DFT results

Crystal; System; Functional; Remark; BDE(0 K) [eV]
gas-phase dissociation BHMe2 → BHMe + CH3; -; r2SCAN-D4//ωB97X-D3(BJ); not checked against measurements; 4.14
gas-phase dissociation AlMe2(SiMe3) → AlMe(SiMe3) + CH3; -; CCSD(T)//ωB97X-D3(BJ); not checked against measurements; 3.42
gas-phase dissociation InMe2Br → InMe2 + Br; -; PBE0-D3(BJ)//ωB97X-D3(BJ); not checked against measurements; 3.78
bond scission in a free W(NH2) molecule yielding W and NH2; -; PBE0-D3(BJ)//ωB97X-D3(BJ); "not checked against measurements; includes a large, rough spin-orbit shift; a ground state's spin is unsure"; 3.46
gas-phase dissociation NsBu2 → CH3CHNCH(CH3)CH2CH3 + C2H5; parent molecule: di-sec-butylaminyl radical; r2SCAN-D4//ωB97X-D3(BJ); not checked against measurements; 0.73
gas-phase dissociation Ir(EtCp)(CO) → Ir(EtCp) + CO; -; B2GP-PLYP-D3(BJ)//ωB97X-D3(BJ); "not checked against measurements; a ground state's spin is unsure"; 3.10
gas-phase dissociation n-C6H14 → CH3CH2CH2CH2CH2 + CH3; parent molecule: hexane; ωB97M-V//ωB97X-D3(BJ); not checked against measurements; 3.80
gas-phase dissociation AsH2Ph → AsHPh + H; -; B2GP-PLYP-D3(BJ)//ωB97X-D3(BJ); not checked against measurements; 2.93
gas-phase IrHCl2 fragmenting into IrHCl and atomic chlorine; -; ωB97M-V//ωB97X-D3(BJ); not checked against measurements; 3.70
gas-phase AsOBr2 fragmenting into AsBr2 and atomic oxygen; -; B2GP-PLYP-D3(BJ)//ωB97X-D3(BJ); not checked against measurements; 3.22
the gas-phase dissociation SiMe3F → SiMe2F + CH3; -; PBE0-D3(BJ)//ωB97X-D3(BJ); not checked against measurements; 3.90
gas-phase dissociation GeMe3(NH2) → GeMe3 + NH2; -; ωB97M-V//ωB97X-D3(BJ); not checked against measurements; 3.79
gas-phase dissociation Ti(NMe2)2(OH)2 → Ti(NMe2)2(OH) + OH; -; PBE0-D3(BJ)//ωB97X-D3(BJ); not checked against measurements; 4.66
gas-phase SeBr3 fragmenting into SeBr2 and atomic bromine; -; PBE0-D3(BJ)//ωB97X-D3(BJ); not checked against measurements; 0.93
unimolecular gas-phase decomposition of SiF2(NH2)2 to SiF2(NH2) + NH2; -; ωB97M-V//ωB97X-D3(BJ); not checked against measurements; 5.10
unimolecular gas-phase decomposition of Ni(CO)2(OH2) to Ni(CO)2 + H2O; -; PBE0-D3(BJ)//ωB97X-D3(BJ); not checked against measurements; 0.50
gas-phase dissociation SiMe(NMe2)3 → Si(NMe2)3 + CH3; -; PBE0-D3(BJ)//ωB97X-D3(BJ); not checked against measurements; 3.77
the gas-phase dissociation AlCl3(SMe2) → AlCl2(SMe2) + Cl; -; CCSD(T)//ωB97X-D3(BJ); not checked against measurements; 5.27
gas-phase dissociation Se(vinyl)Cl → SeCl + C2H3; -; CCSD(T)//ωB97X-D3(BJ); not checked against measurements; 3.03
unimolecular gas-phase decomposition of GeO(OH) to GeO + OH; -; B2GP-PLYP-D3(BJ)//ωB97X-D3(BJ); not checked against measurements; 1.37
the gas-phase dissociation SiCl2(NH2)2 → SiCl2(NH2) + NH2; -; PBE0-D3(BJ)//ωB97X-D3(BJ); not checked against measurements; 4.56
gas-phase CoBr(CO)3 fragmenting into Co(CO)3 and atomic bromine; -; B2GP-PLYP-D3(BJ)//ωB97X-D3(BJ); "not checked against measurements; a ground state's spin is unsure; spin-contaminated"; 3.24
gas-phase dissociation PH2Et → PHEt + H; -; r2SCAN-D4//ωB97X-D3(BJ); not checked against measurements; 3.31
gas-phase AsO2(OH) fragmenting into AsO(OH) and atomic oxygen; -; r2SCAN-D4//ωB97X-D3(BJ); not checked against measurements; 3.00
the gas-phase dissociation Ga(OH2) → Ga + H2O; -; B2GP-PLYP-D3(BJ)//ωB97X-D3(BJ); not checked against measurements; 0.19
gas-phase dissociation LaCl2(OiPr) → LaCl(OiPr) + Cl; -; PBE0-D3(BJ)//ωB97X-D3(BJ); not checked against measurements; 5.20
gas-phase dissociation ZrMeF → ZrF + CH3; -; CCSD(T)//ωB97X-D3(BJ); "not checked against measurements; a ground state's spin is unsure"; 2.75
unimolecular gas-phase decomposition of TiCl3(NC4H8) to TiCl3 + NC4H8; ligand: pyrrolidino; ωB97M-V//ωB97X-D3(BJ); not checked against measurements; 2.90
the gas-phase dissociation Si2H4 → Si2H3 + H; parent molecule: disilene; B2GP-PLYP-D3(BJ)//ωB97X-D3(BJ); not checked against measurements; 3.32
gas-phase MnOCl2 fragmenting into MnCl2 and atomic oxygen; -; CCSD(T)//ωB97X-D3(BJ); "not checked against measurements; some of this molecule's thresholds have a large triples correction; spin-contaminated"; 2.39
gas-phase dissociation Ir(EtCp)(C2H4)2 → Ir(EtCp)(C2H4) + C2H4; -; r2SCAN-D4//ωB97X-D3(BJ); not checked against measurements; 2.15
gas-phase AsO2H fragmenting into AsO2 and atomic hydrogen; -; CCSD(T)//ωB97X-D3(BJ); not checked against measurements; 2.54